Simulation summary

Within DFT-PBEsol, the ordered Al0.75In0.25 (100) surface (I4/mmm, no. 139) (slab thickness = 10.5 Å) is found to have an average DOS within approximately ±0.2 eV of the Fermi level of 0.456 states/eV per atom. The (100) surface of LaCuOS (P4/nmm) (4.0 Å film) was studied in DFT-PBE, where its conduction band minimum below the vacuum level equals 2.92 eV. Within DFT-PBE, antimony at the silicon position (Sb_Si) in TiSiC2 (R3m, no. 160) (ε_biaxial = -1%, strain plane (0001) in the ordered-cell basis, doping level 1/16) (remark: doubtful: it includes the strain energy of another functional's geometry) is found to have a ΔE_sub of 2.76 eV. A neutral hydrogen interstitial (H_i) in titanium monohydride (Fm-3m, no. 225) (54 atoms/cell) was studied in rSCAN, where its average DOS within approximately ±0.4 eV of the Fermi level equals 0.723 states/eV per atom.